First-principles data

formula	system	method	remark	IR intensity per cell with the field normal to the surface [km/mol]
amorphous SiO$_2$ surface with 4.1 OH groups per nm²	band of the antisymmetric C-H stretch of CH2 bonded to C and N (the lower in wavenumber of 2 such; one mode per cell) at the reacting site before the step O-H* + (O)2Hf(NEtMe)2* → (O)3Hf(NEtMe)* + HNEtMe (earlier: Hf(NEtMe)4 binds at O-H and loses NEtMe as HNEtMe, then the grafted group loses NEtMe as HNEtMe to another O-H), 1.5 nm² supercell	r²SCAN+rVV10	not checked against measurements; one small patch, and a learned potential made the glass	7.3